First-principles data

At the r2SCAN level, the Bi_Mg⁰ defect in Bi2 Mg1 [C2/m] (36-atom cell, Bi-rich) (remark: doubtful: the cells may differ in a second way, such as a distortion that only some of them made, so their differences needn't come from the stated change) shows a formation energy of 0.8 eV.